With r²SCAN, we obtain for the (210) surface of Cu3As (Pm-3m) an E_vac − E_F of 5.0 eV.
Calculations on MgScAlO4 (P21/m) with r²SCAN yield an average volume per atom of 11 Å3/atom.
Calculations on Rh48W15Ca (#42) with PBEsol yield a shear modulus of elasticity of 154 GPa and a modulus of elasticity of 396 GPa.
Calculations on TcPt2 (Immm) with r²SCAN yield an average volume per atom of 15 Å3/atom.